Simulation summary

We ran PET-MAD, by classical dynamics on Mo₂Nb₆Hf (#12) (temperature: 1600) and found that its average coefficient of linear thermal expansion between 300 K and 1600 K from MD simulations using a universal machine-learning potential is 6.3 10⁻⁶/K. When Ti₄BN₂ (#63) (temperature: 1600) is calculated with PET-MAD, by classical dynamics, the average coefficient of linear thermal expansion between 300 K and 1600 K from MD simulations using a universal machine-learning potential is 9.6 10⁻⁶/K. We ran PET-MAD, by classical dynamics on Rh₂SrB₂ (#70) (temperature: 1600) and found that its average coefficient of linear thermal expansion between 300 K and 1600 K from MD simulations using a universal machine-learning potential is 9.7 10⁻⁶/K. When Fe4AlSi3 (P4/mmm) (temperature: 1600) is calculated with PET-MAD, by classical dynamics, the average coefficient of linear thermal expansion between 300 K and 1600 K from MD simulations using a universal machine-learning potential is 11.4 10⁻⁶/K.